Computed values

Task: estimate the r2SCAN on HSE06 geometries result for a rhenium-on-titanium substitution (Re_Ti) in rutile O₂Ti (charge 0, spin 3/2, about D2h symmetry, nucleus: Re with 6 O at 2.00 Å, part of the defect and with the most spin) (remark: transition-metal guests' couplings missed their lab check; the orbital term is left out, and may be large).
Answer: anisotropic ¹⁸⁷Re hyperfine constant b (A∥ = a + 2b) -1.75 MHz